HSE06 on r²SCAN geometries predicts that a Zn atom (neighbours O at 1.93, 1.94 and 2.05 Å; H at 1.86 Å; nearest metal Zn at 2.91 Å; 1.86 Å from the defect) at an O vacancy holding one H (charge +1; as H on metal; the missing O was bonded to 2 In and 2 Zn; nearest metals In at 1.9 Å, Zn at 2.0 Å, Zn at 2.2 Å, In at 3.0 Å and Ga at 3.0 Å) in amorphous multicomponent oxide with In, Ga and Zn cations in a mole ratio of 1:1:4 (remark: such values missed their lab check; a learned potential made the glass) has a ⁶⁷Zn quadrupolar coupling constant C_Q of 31.1 MHz and a quadrupolar asymmetry parameter ηQ of 0.30. LAK on r²SCAN geometries gives a Zn atom (bonded to 5 O; 3.51 Å from the defect) at an O vacancy (charge +2; the missing O was bonded to 1 Ga and 2 Zn; nearest metals Zn at 2.3 Å, Zn at 2.4 Å, Ga at 2.5 Å, Zn at 2.9 Å and Ga at 3.0 Å) in amorphous multicomponent oxide with In, Ga and Zn cations in a mole ratio of 1:3:6 (remark: such values missed their lab check; a learned potential made the glass) a ⁶⁷Zn quadrupolar coupling constant C_Q of -24.2 MHz. r2SCAN meta-GGA gives a Zn atom (bonded to 4 O at 1.96 to 2.16 Å) in amorphous Ga-Zn mixed oxide with a molar Ga-to-Zn ratio of 2:1 (pristine, quenched model 4) (remark: such values missed their lab check; a learned potential made the glass; the sign means little, as η is near 1) a ⁶⁷Zn quadrupolar coupling constant C_Q of 17.2 MHz and a quadrupolar asymmetry parameter ηQ of 0.95. r2SCAN meta-GGA predicts that a Zn atom (bonded to 4 O at 1.93 to 2.04 Å) in amorphous In-Zn mixed oxide with a molar In-to-Zn ratio of 1:5 (pristine, quenched model 5) (remark: such values missed their lab check; a learned potential made the glass) has a ⁶⁷Zn quadrupolar coupling constant C_Q of 28.6 MHz and a quadrupolar asymmetry parameter ηQ of 0.45.